Simulation summary

[GGA-PBEsol] SbInSeTe2, sheet (remark: doubtful): EA = 4.33 eV
[PBE+D3(BJ)] monoclinic W3S4Se2 in Cm, monoclinic, two-dimensional (2D) nanosheet, 1 layer (remark: doubtful): EA = 3.34 eV
[PBE+D3(BJ)] SiCO4 in C2221, (110) surface, 4.4 Å film: EA = 1.65 eV
[r²SCAN] BiSb3Se6, Va_{Se}⁰ defect (site 1 of 6) in a sheet, 20-atom cell: EA = 4.58 eV
[HSE] Ge2Bi2InGaSe8, sheet (remark: doubtful): EA = 4.84 eV
[rSCAN] cubic NaLiSiH6 in F-43m, cubic, (110) slab, 10.0 Å film: EA = 2.79 eV
[GGA-PBE] hafnium zirconium tin selenide HfZrSnSe6, Hf_{Zr}⁰ defect in a sheet, 36-atom cell: EA = 5.65 eV
[HSEsol] trigonal indium gallium antimonide InGaSb2 in P3m1, trigonal, (11-20) slab, 4.5 Å film: EA = 3.66 eV